With r2SCAN+rVV10, we obtain for AsH3 on the wurtzite ZnO (10-10) surface, bare (0.75 intact molecules per nm²) a shortest bond from adsorbate As to surface Zn of 2.50 Å and a largest change in As-H bond length on adsorption of -0.019 Å.